Calculated properties

Within HSE06+D3(BJ), C14N2H6SeS [P1] (remark: doubtful: it includes the strain energy of another functional's geometry) is found to have an energy of mixing from C7NH3S and C7NH3Se in the P1 structure of 0.363 meV/atom.